Computed values

| Crystal | System | Functional | Remark | E(parent bulk) − E(monoclinic P21/c bulk) [meV per cation] |
|---|---|---|---|---|
| freestanding ZrO2 membrane with (112) faces and 8 cation layers, derived from the tetragonal P42/nmc polymorph | indexed on a 3.6 × 3.6 × 5.2 Å cell, with 3 NH3 taken up on each face per 37 Å² cell | r2SCAN on r2SCAN+rVV10 geometries | not checked against measurements | 79.8 |